DFT results

At the r²SCAN+D3(BJ)-ATM level, a neutral Zr-site vacancy (3-fold site) in Zr4CuC2N (R-3m) (32-atom cell, from the pure elements) shows a defect formation energy of 4.4 eV.

According to hybrid DFT (HSE06), a neutral Ge-site vacancy (next to 4 Ge, 2 Ta and 2 Ti) in TiTaCu2Ge4 (P4mm) (32-atom cell, from the pure elements) (remark: doubtful: it includes the strain energy of another functional's geometry) has a defect formation energy of 1.3 eV.

According to mBEEF, a neutral Y vacancy (site 2 of 3) in Y5Zr3N8 (R-3m) (32-atom cell, from the pure elements) (remark: doubtful: it includes the strain energy of another functional's geometry) has a defect formation energy of 4.2 eV.

At the PET-OMAD-S (machine-learned potential) level, a neutral Ir vacancy (10-fold site) in Y4Ir4Ga (C2/m) (27-atom cell, from the pure elements) shows a defect formation energy of 1.5 eV.

At the DFT (r2SCAN) level, a neutral N interstitial in La3AgN (Cmcm) (30-atom cell, from the pure elements) (remark: doubtful: it includes the strain energy of another functional's geometry) shows a defect formation energy of -2.0 eV.

At the PET-OMAD-S (machine-learned potential) level, a neutral La-site vacancy (site 1 of 5) in MgLa14Bi (P4/mmm) (32-atom cell, from the pure elements) shows a defect formation energy of 0.8 eV.

At the hybrid DFT (HSE06) level, a neutral Ba-site vacancy (8-fold site) in Ba3CaMg2 (P4/mmm) (24-atom cell, from the pure elements) (remark: doubtful: it includes the strain energy of another functional's geometry) shows a defect formation energy of 1.6 eV.

At the hybrid DFT (HSE06) level, a neutral O vacancy (3-fold site) in BaNi2Sn2O7 (I4/mmm) (24-atom cell, from the pure elements) (remark: not the ground state; doubtful: it includes the strain energy of another functional's geometry) shows a defect formation energy of 4.6 eV.